With r²SCAN+rVV10, we obtain for dimorphite (tetraarsenic trisulfide) an E_latt of 105.6 kJ mol⁻¹ and a lattice energy E_latt excluding the dispersion term of 39.3 kJ mol⁻¹.

Calculations on C2H6S2 (P21/c) with r²SCAN+D4 yield an E_latt of 53.7 kJ mol⁻¹.

With r²SCAN+D4, we obtain for C6ON4 (P21/c) an E_latt of 88.9 kJ mol⁻¹.